r2SCAN meta-GGA run on W in Im-3m finished: ν (Hill average) = 0.286, longitudinal wave velocity of the polycrystalline aggregate = 5.277 km/s, polycrystalline shear wave velocity = 2.890 km/s, θD from elastic constants = 381.5 K; vs experiment: Poisson's ratio = 0.27 (polycrystal, 298 K), longitudinal speed of sound = 5183 m/s, transverse speed of sound = 2870 m/s (bcc), Debye temperature = 310 K (3-layer polytype, calorimetric, Debye curve fitted where Cm = half of 3R)
GGA-PBEsol run on antifluorite beryllium carbide finished: ν (Hill average) = 0.084, longitudinal wave velocity of the polycrystalline aggregate = 14.47 km/s, polycrystalline shear wave velocity = 9.754 km/s, θD from elastic constants = 1684 K; vs experiment: Poisson's ratio = 0.1